Computed values

When Na<sub>2</sub>MgMnO<sub>4</sub> in No. 10 is calculated with r²SCAN+U, the K/μ is 1.40, the longitudinal sound velocity is 7.86 km/s, the transverse sound velocity is 4.75 km/s, the Debye velocity is 5.25 km/s, the Debye temp. is 723 K and the amorphous limit of the lattice thermal conductivity is 2.1 W/(m·K).
We ran r2SCAN on Y<sub>4</sub>C<sub>2</sub>Te in No. 63 (remark: metallic, and in good metals electrons carry most of the heat) and found that its K/μ is 1.56, its longitudinal sound velocity is 5.46 km/s, its transverse sound velocity is 3.21 km/s, its Debye velocity is 3.55 km/s, its Debye temp. is 380 K and its amorphous limit of the lattice thermal conductivity is 0.85 W/(m·K).
When Zr<sub>3</sub>PdPt<sub>2</sub>Zn<sub>3</sub> in No. 189 is calculated with r2SCAN (remark: metallic, and in good metals electrons carry most of the heat), the K/μ is 3.23, the longitudinal sound velocity is 4.57 km/s, the transverse sound velocity is 2.14 km/s, the Debye velocity is 2.41 km/s, the Debye temp. is 277 K and the amorphous limit of the lattice thermal conductivity is 0.74 W/(m·K).
We ran r2SCAN on CoInGa<sub>2</sub> in No. 63 (remark: metallic, and in good metals electrons carry most of the heat) and found that its K/μ is 2.23, its longitudinal sound velocity is 4.47 km/s, its transverse sound velocity is 2.37 km/s, its Debye velocity is 2.65 km/s, its Debye temp. is 313 K and its amorphous limit of the lattice thermal conductivity is 0.81 W/(m·K).